First-principles data

low-cristobalite SiO2(101) (single-silanol coverage: 4.9 nm⁻²), band of the bend of CH bonded to two C and Ir (mixed with the twist of CH2 bonded to two C; the 3rd highest in wavenumber of 8 such; one mode per cell) at the reacting site after the step O-H* + Ir(EtCp)(cod) → O-Ir(cod)* + EtCpH (cod = 1,5-cyclooctadiene), cell area 1.6 nm² by rev-vdW-DF2 (remark: not checked against measurements; the product may have lower forms) => infrared intensity (per cell, field normal to the surface) 2.2 km/mol
gaseous LaCl2Br, name: bromodichlorolanthanum by G0W0@ωB97X-D3(BJ)//ωB97X-D3(BJ) (remark: not checked against measurements) => binding energy of occupied level 1 (counted from the highest, with levels of like energy grouped) 10.8 eV, binding energy of occupied level 2 (counted from the highest, with levels of like energy grouped) 11.0 eV, binding energy of occupied level 3 (counted from the highest, with levels of like energy grouped) 11.6 eV, binding energy of occupied level 4 (counted from the highest, with levels of like energy grouped) 11.9 eV, binding energy of occupied level 5 (counted from the highest, with levels of like energy grouped) 12.1 eV, binding energy of occupied level 6 (counted from the highest, with levels of like energy grouped) 12.4 eV
hydroxylated (-111) face of monoclinic-phase ZrO2 bearing 4.5 bridging OH groups per square nanometer, Cl atom (in CH3AlCl; bonded to Al, and to Zr of the surface) of the adsorbed product of the step O-H* + AlMe2Cl → O-AlMeCl* + CH4, surface coverage 0.75 nm⁻² by HSE06 ΔSCF on r2SCAN+rVV10 geometries (remark: not checked against measurements; the product may have lower forms) => core-level Cl 2p3/2 binding-energy shift (relative to Cl bonded to Al in gaseous AlMe2Cl) -1.32 eV
an S vacancy near the interface of amorphous HfO2 on monolayer MoS2, 1.5 Å into the monolayer MoS2 from interface 1, at a site bonded to 3 Mo, Fermi level at the VBM of monolayer MoS2, against orthorhombic S8 by r2SCAN+rVV10 (remark: one site in one model; not checked against measurements) => formation energy (charge 0) 3.11 eV, formation energy (charge -2) 6.23 eV
aqueous cleavage of the Zn-O bond of Zn(OH)(H2O)2-OZn(OH)(H2O)2 (a cluster model of an oxide of In, Ga, Zn or Sn, such as IGZO or ITO) by HF2⁻ with NH4⁺, microsolvated by 3 additional waters, etchant at 1 mol L⁻¹ with its components already associated, alternative to the lowest-energy path found, new group first adds to the metal by ωB97M-V/C-PCM//B3LYP-D4 (remark: this method missed its lab check; the metal has fewer neighbors than in many solids, so may react far more easily than its film; the metal may hold too few waters; ωB97M-V's barriers on metals are below measured ones; forms with a further bridge, which can be much lower, were left out) => Gibbs energy barrier at 25 °C (largest rise from the reactants or any minimum reached first) 74.2 kJ/mol
reaction HfF4* + Si* → HfF3* + SiF* on Si-terminated HfSi(210) (axes b < c < a) by RPBE//rev-vdW-DF2 (remark: this method puts whole depositions too far uphill) => reaction energy (each species adsorbed separately) 0.91 eV
amorphous indium-zinc oxide (1:5 In:Zn), In atom (bonded to 6 O; 3.60 Å from the defect) at an O vacancy holding one H (charge +1; as H on metal; the missing O was bonded to 4 Zn; nearest metals Zn at 1.9 Å, Zn at 1.9 Å, Zn at 2.1 Å, Zn at 2.6 Å and Zn at 3.2 Å) by LAK on r2SCAN geometries (remark: such values missed their lab check, which had only other elements; a learned potential made the glass; the sign means little, as η is near 1) => quadrupole coupling C_Q of ¹¹⁵In 200 MHz
amorphous indium-gallium oxide (3:1 In:Ga), O atom (bonded to 3 In and 1 Ga at 1.93 to 2.24 Å), undefected host, quenched structure no. 5 by DFT (r2SCAN) (remark: such values missed their lab check; a learned potential made the glass) => quadrupole coupling C_Q of ¹⁷O 2.44 MHz, field-gradient asymmetry η 0.16
reaction 5 TiCpCl3(g) + 21 SiH3Cl(g) → Ti5Si3(s) + 5 CpH(g) + 18 SiH2Cl2(g) + 11 H2(g) by CCSD(T) with measured sublimation enthalpies and rev-vdW-DF2's formation energy of the solid => reaction enthalpy at 298 K 3.27 eV
Mo in Im-3m, cleavage through a sheet of Sn on Mo sites in the (100) plane, 2.52 Sn per nm² or 1 per 4 primitive cells of the plane, neutral cell, cut between atomic planes 1.58 Å apart, with Sn on the relaxed surface after cleaving by DFT (r2SCAN) (remark: r2SCAN probably overstates the clean faces' magnetism) => Bader charge of Sn -0.27 e, shortest Sn-Mo distance 2.938 Å, height of Sn above the outermost host atom 0.51 Å
isolated Pt adatom at the B-type step (triangular microfacet) on Os(0001) by transition-state theory on r2SCAN+rVV10 (remark: this method missed its lab check on barriers) => rate per path of descending the step by a hop (25 °C) 2.7e+07 s⁻¹, rate per path of descending the step by a hop (100 °C) 2.3e+08 s⁻¹, rate per path of descending the step by a hop (250 °C) 2.6e+09 s⁻¹, rate per path of descending the step by a hop (400 °C) 9.9e+09 s⁻¹
hydroxylated (001) face of monoclinic-phase HfO2 bearing 7.6 bridging OH groups per square nanometer, O atom (bonded to C, and to 2 Hf of the surface; accepting an H bond from O) of intact adsorbed CO2, surface coverage 0.95 nm⁻² by r2SCAN on r2SCAN+rVV10 geometries (remark: a bond of the surface opens) => Bader charge of O (ground state) -1.24 e, Bader charge of O (with the core hole, counting its charge) -0.74 e, adsorbate's gain of Bader electrons with the core hole (which overstates the charge transfer) 0.39
amorphous indium-zinc oxide (1:3 In:Zn), O atom (neighbours Zn at 1.92 Å (which has 4 O), Zn at 1.94 Å (4 O), Zn at 1.96 Å (4 O), Zn at 2.25 Å (5 O)), quench 5, defect-free, rearranged to lower energy, 1 eV broadening, energies calibrated to expt. ZnO peak by r2SCAN with half a core hole (remark: not checked against measurements; a learned potential made the glass) => peak cross-section of the O K-edge absorption (1st of 3 peaks) 1.08 Mb, peak cross-section of the O K-edge absorption (2nd of 3 peaks) 0.70 Mb, peak cross-section of the O K-edge absorption (3rd of 3 peaks) 0.52 Mb
hexagonal NbSi2 in #180, Li hopping between interstitial positions by DFT (r2SCAN) => magnetic moment of Li (at the transition state) 0 μB, relaxation volume (at the transition state) 13.6 Å³, shortest Li-Si distance (at the transition state) 2.08 Å, shortest Li-Nb distance (at the transition state) 2.42 Å
the aqueous cleavage of the Si-N bond of Si(NHSiH3)2(NH2)-NHSiH3 (a cluster model of silicon nitride) by HF, 3 further explicit waters, etchant at 1 mol/L, associative path by LC-ωPBE-D3(BJ)/SMD//B3LYP-D4 (remark: this method missed its lab check; the change with temperature is unreliable; probably overstates the barrier, as another protonated group would leave first; ωB97M-V's Si-N barriers are far below those from measured etch rates) => log10 of the Eyring rate per bond in s⁻¹ (80 °C, 1 mol/L of etchant) 2.4
cubic C in #227, substitutional Mg adjacent to substitutional B, charge +1, spin 1, about C3v symmetry, nucleus: C with 4 C at 1.50 to 1.56 Å, 1.5 Å from the atom with the most spin, mean of 6 alike by hybrid DFT (HSE06) => isotropic ¹³C hyperfine coupling a -5.84 MHz, axial ¹³C hyperfine coupling b (A∥ = a + 2b) 1.47 MHz, net spin on the atom (in its Voronoi cell) 0.011 electrons, net s spin on the atom (in its PAW sphere) -0.002 electrons, net p spin on the atom (in its PAW sphere) 0.003 electrons